compound	symmetry	system	theory	remark	result
m-HfO₂	-	native Hf interstitial, net magnetization 0 μB (q = 0), 1 μB (q = -1)	DD-r²SCAN	a lower electronic state was found; the host also self-traps holes; such values missed their lab check	vertical optical emission energy, defect to valence band, charge -1 before capture 4.95 eV
4H-CSi	P6₃mc	Cd substitutional on Si, Si(h) site, total magnetization 3 μ_B (q = +1) and 2 μ_B (q = 0)	hybrid DFT (HSE06)	such energies were too low in their lab check	vertical emission energy for radiative electron capture at charge state +1 2.38 eV; vertical optical transition energy for electron ionization at q = 0 2.94 eV; vertical optical emission energy, defect to valence band, charge 0 before capture 0.20 eV; vertical optical ionization energy, hole to the valence band, initial charge state +1 0.76 eV
diamond cubic Si	-	substitutional In atom neighboring a substitutional B atom, net magnetization 1 μB (q = -1), 0 μB (q = -2)	DFT (r2SCAN)	the pair isn't bound at some charges; such energies were too low in their lab check	vertical emission energy for radiative electron capture at charge state -1 0.18 eV; vertical optical transition energy for electron ionization at q = -2 0.38 eV; vertical optical emission energy, defect to valence band, charge -2 before capture 0.39 eV; vertical optical ionization energy, hole to the valence band, initial charge state -1 0.59 eV
beta-N₄Si₃	-	C interstitial defect, net magnetization 0 μB (q = +4), 1 μB (q = +3)	DD-r²SCAN	an unsure charge correction; such values missed their lab check	vertical emission energy for radiative electron capture at charge state +4 5.13 eV; vertical optical ionization energy, hole to the valence band, initial charge state +4 1.82 eV
wurtzite GaN	-	Ga-site vacancy neighboring a Sc substitutional on Ga, net magnetization 2 μB (q = -1), 1 μB (q = -2)	HISS	such values missed their lab check	vertical emission energy for radiative electron capture at charge state -1 1.07 eV; vertical optical transition energy for electron ionization at q = -2 2.52 eV; vertical optical emission energy, defect to valence band, charge -2 before capture 1.54 eV; vertical optical ionization energy, hole to the valence band, initial charge state -1 2.99 eV
α-quartz O₂Si	P3₂21	Pt interstitial defect, net spin moment: 1 μB for charge -1, 0 μB for charge -2, metastable defect configuration for charge -1	hybrid DFT (HSE06)	one charge is never the lowest (negative U); such energies were too low in their lab check	vertical emission energy for radiative electron capture at charge state -1 2.36 eV; vertical optical transition energy for electron ionization at q = -2 4.38 eV; vertical optical emission energy, defect to valence band, charge -2 before capture 3.44 eV; vertical optical ionization energy, hole to the valence band, initial charge state -1 5.46 eV
baddeleyite (O₂Zr)	-	Mo substitutional on Zr, net magnetization 0 μB (q = +2), 1 μB (q = +1)	hybrid DFT (HSE06)	such energies were too low in their lab check	vertical emission energy for radiative electron capture at charge state +2 2.20 eV; vertical optical transition energy for electron ionization at q = +1 4.09 eV